{"formula": "PtCuZn", "sg": "Cmmm", "xc": "DFT (r2SCAN)", "formation energy [eV/atom]": -0.40}
{"formula": "RhPd4InSe", "sg": "P4/mmm", "xc": "DFT (r2SCAN)", "formation energy [eV/atom]": -0.35}
{"formula": "Th3P4-type Pa3As4", "xc": "DFT (r2SCAN)", "formation energy [eV/atom]": -1.18}
{"formula": "TiNbNi2P16", "sg": "P312", "xc": "DFT (r2SCAN)", "formation energy [eV/atom]": -0.37}
{"formula": "HfTe", "sg": "P-6m2", "xc": "r²SCAN+rVV10", "formation energy [eV/atom]": -0.80}
{"formula": "Rb2TiO3", "sg": "Cmcm", "xc": "DFT (r2SCAN)", "formation energy [eV/atom]": -2.60}
{"formula": "CeLuCo4", "sg": "F-43m", "xc": "DFT (r2SCAN)", "formation energy [eV/atom]": -0.11}
{"formula": "Hf2ZrSnN", "sg": "Cmcm", "xc": "DFT (r2SCAN)", "formation energy [eV/atom]": -1.05}
{"formula": "Cs2PdP2", "sg": "Cmcm", "xc": "r²SCAN+rVV10", "formation energy [eV/atom]": -0.67}
{"formula": "RaTeI", "sg": "C2/m", "xc": "r²SCAN+rVV10", "formation energy [eV/atom]": -1.73}
{"formula": "Zn2Ti3O8", "sg": "R-3m", "xc": "DFT (r2SCAN)", "formation energy [eV/atom]": -2.73}
{"formula": "CaZnNI", "sg": "P6_3mc", "xc": "DFT (r2SCAN)", "formation energy [eV/atom]": -0.70}
{"formula": "La2GeI2", "sg": "R-3m", "xc": "r²SCAN+rVV10", "formation energy [eV/atom]": -1.49}
{"formula": "BiGeSBr3", "sg": "P3m1", "xc": "r²SCAN+D4", "formation energy [eV/atom]": -0.58}
{"formula": "Ga2GeSe2", "sg": "P3m1", "xc": "optB86b-vdW", "formation energy [eV/atom]": -0.44}
{"formula": "Bi3O2SI3", "sg": "P4mm", "xc": "r²SCAN+rVV10", "formation energy [eV/atom]": -0.83}
{"formula": "Sb2Te2Se", "sg": "R3m", "xc": "HSE06+D3", "formation energy [eV/atom]": -0.16}
{"formula": "Li3IrAl2", "sg": "P-3m1", "xc": "DFT (r2SCAN)", "formation energy [eV/atom]": -0.48}
{"formula": "Li2TiTeO6", "sg": "R3", "xc": "DFT (r2SCAN)", "formation energy [eV/atom]": -2.18}
{"formula": "ZrV2H6", "sg": "I4/mmm", "case": "NM calculation", "xc": "DFT (r2SCAN)", "formation energy [eV/atom]": -0.35}
{"formula": "CsNaZnTe2", "sg": "C2/c", "xc": "r²SCAN+rVV10", "formation energy [eV/atom]": -0.96}
{"formula": "Na2ThP2", "sg": "P-3m1", "xc": "DFT (r2SCAN)", "formation energy [eV/atom]": -1.05}
{"formula": "Hg3(BO3)Cl", "sg": "R3m", "xc": "r²SCAN+rVV10", "formation energy [eV/atom]": -1.08}
{"formula": "CsSb5Te8", "sg": "C2/m", "xc": "r²SCAN+rVV10", "formation energy [eV/atom]": -0.26}
{"formula": "Ti2Ir2ZnSn2", "sg": "P-4m2", "xc": "DFT (r2SCAN)", "formation energy [eV/atom]": -0.59}
{"formula": "RuPd3Al4", "sg": "Im-3m", "xc": "DFT (r2SCAN)", "formation energy [eV/atom]": -0.87}
{"formula": "ThSe", "sg": "Fm-3m", "xc": "DFT (r2SCAN)", "formation energy [eV/atom]": -1.72}
{"formula": "ClOF3", "sg": "P-1", "xc": "r²SCAN+rVV10", "formation energy [eV/atom]": -0.58}
{"formula": "AgNO3·H2O", "sg": "C2", "xc": "r²SCAN+rVV10", "formation energy [eV/atom]": -0.60}
{"formula": "HoCuAsF", "sg": "P4/nmm", "xc": "DFT (r2SCAN)", "formation energy [eV/atom]": -2.07}
{"formula": "YBeI", "sg": "P-3m1", "xc": "DFT-PBE", "formation energy [eV/atom]": -0.68}
{"formula": "ThRu", "sg": "Cmcm", "xc": "DFT (r2SCAN)", "formation energy [eV/atom]": -0.54, "experiment": "formation enthalpy = -121.8 kJ/mol (orthorhombic, 298 K)"}